{"compound": "ZnSe", "observed": "band gap = 2.8 eV (0 K)", "method": "HSE06@PBE", "calculated minimum vertical band gap [eV]": 2.392}